crystal; space group; case; functional; remark; net magnetic moment μ [μB per atom]
RuLaSrBaO6; No. 216; -; LDA; not the ground state; 0.26
NaMnO2 (sodium manganese oxide); No. 13; +1.5% axial strain in the [001] direction; AM05; -; 0.00
Mn3N2 (manganese nitride); No. 139; -; r²SCAN+SOC; not the ground state; 1.77
La-Mn-Al compound LaMnAl6; No. 123; -; r2SCAN; -; 0.37
Mn-Cu-Ga compound Mn5CuGa4; No. 123; -; GAM; -; 1.58
CdFe2O4; Imma; on the lattice of MgFe2O4; PBEsol; -; 0.03
UIrSi (uranium iridium silicide); No. 62; -; EV93; -; 0.44
Fe5In2Si (iron indium silicide); No. 69; in the unit cell of Fe5Al2Si; r2SCAN; -; 0.61
Mn-Ga-Al compound MnGaAl3; No. 74; (001) biaxial strain, ε = +1.5%; r2SCAN; -; 0.31
Co-Ni-Ga compound Co2NiGa; No. 123; -; HSE06; -; 1.04
Sc-Ru-Co compound Sc2Ru3Co; No. 166; uniaxial strain ∥ [0001]: +2%, transverse dimensions constant; HSE06; -; 0.11
Cu2GaMnSe4; I-42m; -; HSE06; -; 0.50
TiVMo2O6 (titanium vanadium molybdenum oxide); No. 146; +2% axial strain in the [0001] direction; r2SCAN; doubtful; 0.30
La-Gd-Cd compound LaGd3Cd12; No. 187; -; HSE06; -; 1.39
Cr3Sr2O3S2; No. 55; -; r2SCAN; -; 1.20
Cr-Fe-Ni compound CrFe5Ni; No. 160; -; r2SCAN; doubtful; 1.85